Simulation summary

compound & space group & system & theory & remark & result \\
\hline
amorphous indium gallium zinc oxide with an atomic ratio of In:Ga:Zn = 4:2:3 & - & O atom (bonded to 3 In; 3.96 Å from the defect) at interstitial H (charge -1; as H on metal; nearest metals In at 1.8 Å, In at 2.2 Å, Zn at 2.4 Å, In at 2.5 Å and In at 3.1 Å) & DFT (r2SCAN) & such values missed their lab check; a learned potential made the glass; usually not the lowest form at this charge & quadrupole coupling C_Q of ¹⁷O 5.14 MHz; field-gradient asymmetry η 0.12 \\
rutile SnO2 & P42/mnm & Y on Sn's site, charge -1 & DFT (PBEsol) & - & on-site force constant of Y (softest direction) 10.9 eV/Å²; on-site force constant of Y (intermediate direction) 18.3 eV/Å²; on-site force constant of Y (stiffest direction) 22.3 eV/Å² \\